How well do first-principles methods describe trigonal Mg3As2?

Lattice constant a
- calculated, DFT (PBE): 4.296 Å
- calculated, DFT (PBEsol): 4.261 Å
- calculated, r2SCAN meta-GGA: 4.256 Å
- lab: 4.264 Å (La2O3 type)
- lab: 4.26 Å (hexagonal high-temperature modification)

Lattice constant c
- calculated, DFT (PBE): 6.759 Å
- calculated, r2SCAN meta-GGA: 6.727 Å
- calculated, DFT (PBEsol): 6.683 Å
- lab: 6.738 Å (hexagonal high-temperature modification)